Simulation summary

Calculations on Al5P2As2Bi in R3m (-1.5% biaxial strain in the (0001) plane) with PBEsol yield a calculated energy band gap of 0.00 eV.
Calculations on WTiSiGe3 in No. 38 with HSE12+SOC yield a calculated energy band gap of 0.00 eV.
Calculations on ordered Hf0.5Zr0.25Ti0.25N in No. 156 with PBEsol yield a stiffness matrix element C33 of 580.5 GPa, a stiffness matrix element C44 of 115.0 GPa, an isotropic Poisson ratio (VRH) of 0.256, a polycrystalline longitudinal sound velocity of 6.837 km/s, an aggregate shear-wave velocity V_S of 3.917 km/s and an elastic Debye temperature θ_D of 582.4 K.
With PET-OMAD-S (machine-learned potential), we obtain for Sc6AlN7 in No. 71 (biaxial ε_∥ = -0.8%, (001) plane) a strain energy E_s of 2.046 meV per atom and an average in-plane stress (tensile positive) of -3.917 GPa.